gas-phase reaction Ru(CO)3(tBu-dad) → Ru(CO)2(tBu-dad) + CO, tBu-dad: 1,4-di-tert-butyl-1,4-diazabutadiene | PBE0-D3(BJ) | r(Ru-C), leaving ligand, reactant geometry 1.887 Å | sum of Wiberg-Mayer bond orders to the leaving ligand 0.95 | relaxed stretching force constant of the bond being broken 298 N/m | Bader charge of the leaving ligand in the reactant -0.21 e | non-ZPE-corrected dissociation energy to fragments in their unrelaxed geometries 244 kJ/mol